Task: estimate the r2SCAN meta-GGA result for MnCo2Ni9 (space group P4/mmm, #123).
Answer: lowest optical phonon at the zone centre (negative if imaginary) 111.0 cm⁻¹

Q: What does MACE-MPA-0 (machine-learned potential) give for Zn2ScPN4 (space group I-4, #82)?
A: The lowest optical phonon at the zone centre (negative if imaginary) is 144.3 cm⁻¹.

Q: What does PET-OMat-S (machine-learned potential) give for CsNaTeSe (space group P3m1)?
A: The lowest optical phonon at the zone centre (negative if imaginary) is -29.23 cm⁻¹.

Task: estimate the PET-OMat-S (machine-learned potential) result for Ti3Rh2Cu2Al (space group Pmm2, #25).
Answer: lowest optical phonon at the zone centre (negative if imaginary) 31.54 cm⁻¹

Q: What does DFT (PBEsol) give for Zr6C (space group P-31m)?
A: The lowest optical phonon at the zone centre (negative if imaginary) is 103.5 cm⁻¹.

Task: estimate the r2SCAN meta-GGA result for NiAg (space group Pmma, #51) (remark: doubtful).
Answer: lowest optical phonon at the zone centre (negative if imaginary) 72.23 cm⁻¹

Q: What does rVV10 give for C16H24F4CuN2 (space group C2, #5)?
A: The lowest optical phonon at the zone centre (negative if imaginary) is 46.46 cm⁻¹.

Q: What does PET-OMat-S (machine-learned potential) give for MgRh2S4 (space group Fd-3m, #227)?
A: The lowest optical phonon at the zone centre (negative if imaginary) is 123.7 cm⁻¹.

Task: estimate the PET-OMat-S (machine-learned potential) result for CoAl2 (space group Fm-3m, #225).
Answer: lowest optical phonon at the zone centre (negative if imaginary) 279.6 cm⁻¹

Q: What does PET-MAD-S 1.6 (machine-learned potential) give for ZrWTi3C5 (space group R3m, #160)?
A: The lowest optical phonon at the zone centre (negative if imaginary) is 64.59 cm⁻¹.

Task: estimate the DFT (PBEsol) result for CdSeO4 (space group Pmn21, #31).
Answer: lowest optical phonon at the zone centre (negative if imaginary) 64.68 cm⁻¹, mean electronic relative permittivity 3.673 and long-wavelength refractive index (mean over directions) 1.917

Q: What does PET-OMAD-S (machine-learned potential) give for GaAl3AsSb3 (space group P3m1)?
A: The lowest optical phonon at the zone centre (negative if imaginary) is 41.99 cm⁻¹.

Q: What does PET-MAD-S 1.6+D3(BJ) (machine-learned potential) give for GaSeS (space group P-1, #2)?
A: The lowest optical phonon at the zone centre (negative if imaginary) is 37.71 cm⁻¹.

Q: What does MACE-MPA-0 (machine-learned potential) give for MoWAl6 (space group C2/m) (remark: doubtful: it relaxed to a cell whose proportions differ from the given one's by over 8%)?
A: The lowest optical phonon at the zone centre (negative if imaginary) is 101.9 cm⁻¹.

Q: What does DFT (PBEsol) give for PdS (space group P63/mmc, #194) (biaxial ε∥ = -2%, (0001) plane)?
A: The lowest optical phonon at the zone centre (negative if imaginary) is 100.1 cm⁻¹.

Task: estimate the PET-OMat-S (machine-learned potential) result for MnFePdNi9 (space group P4mm, #99).
Answer: lowest optical phonon at the zone centre (negative if imaginary) 102.2 cm⁻¹

Q: What does r2SCAN meta-GGA give for BaCdIrZn6 (space group P3m1, #156)?
A: The lowest optical phonon at the zone centre (negative if imaginary) is 53.56 cm⁻¹.

Q: What does HSE06 hybrid DFT give for TiNbSn2As2 (space group P4mm)?
A: The lowest optical phonon at the zone centre (negative if imaginary) is 48.28 cm⁻¹.

Q: What does MACE-MPA-0 (machine-learned potential) give for HfPt7 (space group I4/mmm, #139)?
A: The lowest optical phonon at the zone centre (negative if imaginary) is 72.95 cm⁻¹.

Task: estimate the MACE-MPA-0 (machine-learned potential) result for SnSiFe6Ge4 (space group P6/mmm, #191).
Answer: lowest optical phonon at the zone centre (negative if imaginary) 74.31 cm⁻¹

Task: estimate the DFT (PBEsol) result for Y2PdAg (space group Fm-3m).
Answer: lowest optical phonon at the zone centre (negative if imaginary) 58.21 cm⁻¹

Task: estimate the SevenNet-l3i5 (machine-learned potential) result for Ba2TcSe4 (space group I4/mmm) (remark: doubtful: it relaxed to a cell whose proportions differ from the given one's by over 8%).
Answer: lowest optical phonon at the zone centre (negative if imaginary) -70.30 cm⁻¹

Q: What does MACE-MPA-0 (machine-learned potential) give for Mn4CdGaC2 (space group P-6m2, #187)?
A: The lowest optical phonon at the zone centre (negative if imaginary) is 58.03 cm⁻¹.

Q: What does MACE-MPA-0 (machine-learned potential) give for Nb6FeSb2 (space group P-62m)?
A: The lowest optical phonon at the zone centre (negative if imaginary) is 49.76 cm⁻¹.